Simulation summary

Crystal & System & Theory & Remark & Result \\
\hline
clean Si(001)-(2×1) apart from the reaction site & reaction SiH2Cl* → SiH2* + Cl* (decomposition of an adsorbed fragment; the group's Cl moves to a surface Si atom that is three or more bonds from its site, and its Si atom bonds to a surface Si atom that is two bonds from its site) at the two atoms of one dimer (Ge-SiH2Cl and Ge-Cl), surface cell area 2.36 nm² & r2SCAN+rVV10 & - & d(Cl–Si) at the TS (bond formed) 2.30 Å; transition-state interatomic distance of the Si–Si bond made in the reaction 3.07 Å; R(Si-Cl) in the transition-state geometry, bond broken 2.49 Å; lower limit of the transition-state imaginary frequency 177 cm-1 \\
clean Si(001)-(2×1) apart from the reaction site & reaction SiH2Cl* → SiH2* + Cl* (decomposition of an adsorbed fragment; the group's Cl moves to a surface Si atom that is three or more bonds from its site, and its Si atom bonds to a surface Si atom that is two bonds from its site) at the two atoms of one dimer (Si-SiH2Cl and Si-Cl), surface cell area 2.36 nm² & r2SCAN+rVV10 & - & d(Cl–Si) at the TS (bond formed) 2.30 Å; transition-state interatomic distance of the Si–Si bond made in the reaction 3.08 Å; R(Si-Cl) in the transition-state geometry, bond broken 2.49 Å; lower limit of the transition-state imaginary frequency 175 cm-1 \\
F-covered α-cristobalite SiO$_2$(101), 4.9 F per nm² & ligand transfer F* + AlCl(CH3)2 → Cl* + AlF(CH3)2, which hands Cl to a top Si atom (originally bonded to 3 O and 1 F), surface unit cell of 1.63 nm² & r2SCAN+rVV10 & the saddle covers only part of the step & Cl-Si separation at the saddle point (bond formed in the reaction) 2.44 Å; Al-F separation at the saddle point (bond formed in the reaction) 1.88 Å; interatomic Al-Cl distance in the activated complex (bond cleaved by the reaction) 2.28 Å; interatomic F-Si distance in the activated complex (bond cleaved by the reaction) 1.76 Å; lower limit of the imaginary vibrational frequency at the transition state 44 cm-1 \\